Ta2Ir5Si (tantalum iridium silicide) (No. 115); r2SCAN; ΔEf: -0.70 eV per atom
NaCu2VO4 (sodium copper vanadium oxide) (No. 121); r²SCAN+U+rVV10; magnetic moment: 0.00 Bohr magnetons per atom
ZnNbN (Pnma); r2SCAN; calculated density: 7.15 g/cc; energy relative to competing phases: 429 meV/atom; cohesive energy (E_coh): 4.69 eV per atom; electronic density of states at the Fermi level N(EF): 0.19 per eV per atom
WFe7C (tungsten iron carbide) (No. 119); r2SCAN; magnetic moment: 1.76 Bohr magnetons per atom
Y-Fe-Sn compound Y2FeSn4 (No. 38); r2SCAN; calculated density: 6.87 g/cc; energy relative to competing phases: 116 meV/atom; cohesive energy (E_coh): 4.14 eV per atom; electronic density of states at the Fermi level N(EF): 0.43 per eV per atom
InS (I4/mmm); r²SCAN+rVV10; ΔEf: -0.68 eV per atom; vs lab value: InS (Pnnm): formation enthalpy -138.1 kJ/mol, or -0.7157 eV/atom (298.15 K)
Sc3TiMnP5 (P4/nmm); r²SCAN+rVV10 (remark: the magnetic order is undecided); magnetic moment: 0.41 Bohr magnetons per atom
Fe-Pd-Al compound Fe2PdAl3 (No. 47), double counting: fixed, bands: pbesol, kelvin: 600; PBEsol+DMFT at 600 K with a fixed double counting, paramagnetic; DMFT gap in the paramagnetic phase: 0.0 eV; DMFT mass renormalization: 2.05; Sommerfeld parameter γ per f.u. in dynamical mean-field theory (DMFT): 27.3 mJ/(mol K²); largest PM-state long-lived site magnetic moment along one axis calculated with DMFT: 0.80 μ_B; largest unscreened (instantaneous) local moment along one axis within DMFT: 1.83 μ_B
Mg5B2 (magnesium boride) (No. 166); r2SCAN; calculated density: 1.96 g/cc; energy relative to competing phases: 220 meV/atom; cohesive energy (E_coh): 2.85 eV per atom; electronic density of states at the Fermi level N(EF): 0.32 per eV per atom
CoCrIrPdPtZn3 (No. 129); r2SCAN; calculated density: 12.18 g/cc; energy relative to competing phases: 155 meV/atom; cohesive energy (E_coh): 3.94 eV per atom
PtS6SbV (No. 11); r²SCAN+rVV10 (remark: the magnetic order is undecided); magnetic moment: 0.13 Bohr magnetons per atom
Cs12C2Te5 (P-62m); r2SCAN; ΔEf: -0.92 eV per atom